Simulation summary

Crystal  Space group  Theory  Calculated bandgap [eV]
tetragonal Cs6V2Br5F7  P4/mmm, #123  r²SCAN+U  1.14
Cs2FeF4  I4/mmm  r²SCAN+U  3.42
cubic CsBiF6  Fm-3m, #225  G0W0 with spin-orbit coupling  8.58
Li2BaHfGe2O8  P-3  HSE06  5.65
Ag2PdBr3Cl3  P31m  HSE06  0.80
monoclinic NaBiHf2O6  Pc, #7  r²SCAN  4.05
NbNSe  Pmmn  r²SCAN  0.00
Zr2ReRh  Pm-3m  r²SCAN  0.00